Task: estimate the r2SCAN result for the B_Si defect with 1 Ti and 4 Si in its coordination shell at site 5 in plane 1 of the Si/a-Ti0.50Si0.50 junction (wide sample 6).
Answer: volume change on adding the dopant -9.98 Å³, remaining energy difference once the dopant is removed 0.00041 eV and absolute residual ΔV after dopant removal 0.25 Å³